Computed values

Task: estimate the PBE0-D3(BJ)//ωB97X-D3(BJ) result for gaseous Ir(SiHCl2)Cl2 (remark: the singlet is spin-contaminated, so the true gap may be twice this; strong spin-orbit coupling is left out).
Answer: singlet energy relative to the triplet 18.8 kJ/mol